Computed values

Calculations on Ti2Nb2C3N (space group I4/mmm) with DFT (r2SCAN) (remark: doubtful: it includes the strain energy of another functional's geometry) yield a TiNbN2–TiNbC2 mixing energy (P4/mmm endmembers as reference) of -7.706 meV atom⁻¹.
Calculations on Mn substituting for Zn in wurtzite ZnO (space group P63mc) (1 in 18) with DFT (PBEsol) yield an a-axis length of 3.241 Å, a unit-cell parameter c of 5.239 Å, a doped-site bond distance d_avg, averaged over the 4 nearest neighbours of 2.011 Å and a change in cell volume per atom of 0.488 %.